Computed values

r²SCAN+rVV10 with independent particles and HSE06's gap, at 589 nm gives germanium disulphide (P4₂/nmc, tetragonal) an optical birefringence at λ = 589 nm (provided ħω is below the direct bandgap) of 0.014 and a refractive index at 589 nm (for photon energies below the direct gap) of 2.54.
r²SCAN+rVV10 with independent particles and HSE06's gap, at 589 nm gives Ag3I2Cl (Imm2) an optical birefringence at λ = 589 nm (provided ħω is below the direct bandgap) of 0.045 and a refractive index at 589 nm (for photon energies below the direct gap) of 2.21.
r²SCAN with independent particles and HSE06's gap, at 589 nm predicts that SnWO3F2 (P1) has an optical birefringence at λ = 589 nm (provided ħω is below the direct bandgap) of 0.162 and a refractive index at 589 nm (for photon energies below the direct gap) of 2.10.
r²SCAN with independent particles and HSE06's gap, at 589 nm gives Cs₅Hg₆Sn₅F₂₉ (P2/m, monoclinic) an optical birefringence at λ = 589 nm (provided ħω is below the direct bandgap) of 0.451 and a refractive index at 589 nm (for photon energies below the direct gap) of 1.78.
r²SCAN with independent particles and HSE06's gap, at 589 nm predicts that K₄NbSe₄F (P4̄3m, cubic) has an optical birefringence at λ = 589 nm (provided ħω is below the direct bandgap) of 0.000 and a refractive index at 589 nm (for photon energies below the direct gap) of 2.16.
r²SCAN with independent particles and HSE06's gap, at 589 nm gives Ca₃MgTiN₄ (Pnna, orthorhombic) an optical birefringence at λ = 589 nm (provided ħω is below the direct bandgap) of 0.095 and a refractive index at 589 nm (for photon energies below the direct gap) of 2.40.
r²SCAN+rVV10 with independent particles and HSE06's gap, at 589 nm gives olivine-type Ca₂GeS₄ an optical birefringence at λ = 589 nm (provided ħω is below the direct bandgap) of 0.068 and a refractive index at 589 nm (for photon energies below the direct gap) of 2.18.
r²SCAN+rVV10 with independent particles and HSE06's gap, at 589 nm predicts that SrInPO4 (Pnma) has an optical birefringence at λ = 589 nm (provided ħω is below the direct bandgap) of 0.115 and a refractive index at 589 nm (for photon energies below the direct gap) of 2.06.